DFT results

Formula; Symmetry; Theory; Remark; Energy of mixing from TiCu3 and TiAg3 in the Fm-3m structure [meV/atom]
Ti4CuAg11; Pm-3m; DFT-r2SCAN; doubtful: the cell and its end members may not have kept one structure; 20.57